Computed values

## RuRhO₄ in P2₁/c, No. 14, (001)-oriented surface, 5.1 Å film
r2SCAN+rVV10 results
N(E) within ~0.2 eV of E_F: 0.431 states/eV per atom

## CoIrSi₄ in P4/mmm, No. 123
DFT-PBE results
N(E) within ~0.2 eV of E_F: 0.356 states/eV per atom

## Mn2ZnAl in P4/mmm, (110) surface, 3.9 Å film
DFT-PBEsol results
N(E) within ~0.2 eV of E_F: 0.916 states/eV per atom
spin polarisation near the Fermi level: -55.54 %
largest single-site spin moment (m_max): 3.629 μ_B

## Cu3Au-type Ag₃Au
DFT-PBEsol results
N(E) within ~0.2 eV of E_F: 0.307 states/eV per atom

## WC-type MoP, (112̄0)-oriented surface, 9.6 Å film
rev-vdW-DF2 results
N(E) within ~0.2 eV of E_F: 0.905 states/eV per atom

## HfMoN₂ in P6̄m2, No. 187, (112̄0)-oriented surface, 5.5 Å film
DFT-PBE results
N(E) within ~0.2 eV of E_F: 0.255 states/eV per atom

## L10 NiZn in P4/mmm, (110) surface, 7.7 Å film
WC results
remark: doubtful
N(E) within ~0.2 eV of E_F: 0.518 states/eV per atom

## B20 PtAl, (001)-oriented surface, 9.7 Å film
DFT-r2SCAN results
N(E) within ~0.2 eV of E_F: 0.302 states/eV per atom